r2SCAN meta-GGA predicts that the (101) face of D022 Al₃Hf (top layer a half-occupied layer of Al, then Al and Hf) has a surface energy of 1.7 J/m².

PBE0 predicts that Al on Zr's site next to Sc on Hf's site in HfZrO4 (space group Pc) (an ordered alloy) (remark: Al_Zr–Sc_Hf(+2) can rearrange into a lower defect; the host may rearrange around Al_Zr–Sc_Hf(+2); Al_Zr–Sc_Hf can rearrange into a lower defect; the host may rearrange around Al_Zr(+1); the host may rearrange around Sc_Hf(+1)) has an E_bind (Al_{Zr}• + Sc_{Hf}• ⇌ (Al_{Zr}-Sc_{Hf})••, positive means attraction) of 1.05 eV.

r2SCAN with HSE06 band edges predicts that a native selenium interstitial in tetragonal silver copper aluminum selenide AgCuAl₂Se₄ (space group I4̄2m) has a zero-phonon transition energy for electron capture by the q = +1 defect of 1.26 eV, a lattice relaxation energy for electron capture by the +1 charge state of 0.15 eV, an average phonon energy for electron capture in charge state +1 of 36 meV, a classical barrier for nonradiative electron capture in the +1 charge state of 1.98 eV, a vertical emission energy for radiative electron capture by the +1 state of 1.10 eV and a spectral width of the emission at T = 300 K (e⁻ capture, initial q = +1) of 0.23 eV.

r2SCAN meta-GGA gives the (101) face of tetragonal Ti-Mn compound Ti₅Mn₃ (space group P4/mmm) (top layer Mn, then Ti) a work function φ of 3.6 eV.

HSE06 hybrid DFT predicts that carbon incorporated on the lanthanum sublattice in hexagonal La₂O₃ (remark: C_La(-5) may not be converged; C_La can rearrange into a lower defect; the host may rearrange around C_La(-5); shallow levels aren't counted) has a lowest stable charge state of -5 e.

r2SCAN with HSE06 band edges predicts that vanadium incorporated on the gallium sublattice in monoclinic ordered In₀.₁₂₅Ga₀.₈₇₅N (space group Cm) (at (0.25, 0.25, 0.5) on the 4b Wyckoff position) (remark: further charges may be stable) has a (+/2+) double donor level above the valence band of 1.31 eV, a (+/2+) double donor level below the conduction band of 1.38 eV, a (0/+) donor level above the valence band of 2.11 eV and a (0/+) donor level below the conduction band of 0.58 eV.

r2SCAN meta-GGA gives the (110) surface of Ti3InN (space group Cmmm) (ending in Ti over Ti and InN and, on the other side, ending in Ti over InN) a mean specific surface energy of 1.75 J/m² and an isotropic part of the mean tensile surface stress of 1.4 N/m.

r2SCAN meta-GGA predicts that the (101̄) face of monoclinic cesium protactinium fluoride Cs₂PaF₇ (space group C2/c) (top layer F, then Cs) has a surface energy of 0.2 J/m².

r2SCAN meta-GGA gives the (103) face of tetragonal terbium cobalt boride TbCo₂B₂ (space group I4/mmm) (top layer Co, then TbB₂) a Co surface-atom displacement along the outward normal, referenced to the slab center of -0.17 Å.

r2SCAN meta-GGA gives the (103) surface of LaMnNiGe2 (space group I-4m2) (ending in Mn over Ge) a work function φ of 3.6 eV.

r2SCAN+rVV10 predicts that orthorhombic Ba-Cu compound Ba₄Cu (space group Cmce) has a net magnetic moment μ of 0.1 μB/atom.

r2SCAN with HSE06 band edges gives molybdenum incorporated on the vanadium sublattice in orthorhombic FO₅SeSrV (space group Pbca) a PL band width W(300 K) for hole capture by the 0 state of 0.70 eV.

r2SCAN+U predicts that Sr2Co2O5 (space group Ima2) has a calculated band gap of 0.0 eV.

r2SCAN with HSE06 band edges gives a selenium-on-sulfur antisite defect in monoclinic CdCu₂SSe₃Sn (space group Cm) (in the growth limit that most favours this defect) a ΔHf (EF = E_VBM + Eg/2) of -0.06 eV.

HSE06 hybrid DFT gives the (101) face of tetragonal Bi₂Cu₂O₂SeTe (space group P4mm) (top layer Se, then Cu, from the bulk band edges) an E_vac − E_CBM of 4.6 eV.

r2SCAN meta-GGA predicts that the (100) face of half-Heusler NiSbSc (top layer Ni, then ScSb, from the bulk band edges) has an E_vac − E_CBM of 3.4 eV.

r2SCAN+rVV10 with HSE06 band edges predicts that an erbium vacancy in orthorhombic cesium erbium zinc selenide CsErZnSe₃ (space group Cmcm) (in the growth limit that most favours this defect) (remark: further charges may be stable) has a ΔHf (EF = E_VBM + Eg/2) of 1.07 eV.

r2SCAN meta-GGA gives the (310) face of skutterudite As₃Ir (top layer a half-occupied layer of Ir, then As) an Ir surface-atom displacement along the outward normal, referenced to the slab center of -0.33 Å.

r2SCAN meta-GGA predicts that the (100) face of tetragonal Ni-Cu-Al compound Ni₂CuAl (space group P4/mmm) (top layer NiAl, then NiCu and, on the other side, top layer NiCu, then NiAl) has a mean specific surface energy of 2.32 J/m² and an isotropic part of the mean tensile surface stress of 1.6 N/m.

r2SCAN+rVV10 gives a randomly mixed alloy of Ca₀.₂₅₇Pb₀.₇₄₃Te (space group Fm3̄m) a formation energy of -0.8 eV per atom.

r2SCAN+U+rVV10 predicts that a neutral cesium vacancy in tetragonal cesium cobalt bromide Cs₃CoBr₅ (space group I4/mcm) (Cs-rich environment, lattice site 8h, frac. coords 0.16 0.66 0) has an E_form of 5.2 eV.

r2SCAN meta-GGA gives the (100) surface of BaSr3O4 (space group Pm-3m) (ending in Sr2O2 over BaSrO2, from the bulk band edges) an E_vac − E_VBM of 3.5 eV.

r2SCAN meta-GGA predicts that the (111̄) face of monoclinic AsCd₂Ge₂P₃ (space group C2) (top layer P, then Ge, from the bulk band edges) has an E_vac − E_VBM of 5.3 eV.

HSE06 hybrid DFT predicts that an oxygen vacancy in wolframite-type InO₄Ta (4g (0.24, 0.12, 0.6)) (remark: further charges may be stable) has a (0/2+) transition level above the valence band of 3.33 eV, a (0/2+) transition level below the conduction band of 1.97 eV, a (-/0) acceptor level above the valence band of 4.81 eV, a (-/0) acceptor level below the conduction band of 0.48 eV, a (2-/-) double acceptor level above the valence band of 5.00 eV and a (2-/-) double acceptor level below the conduction band of 0.30 eV.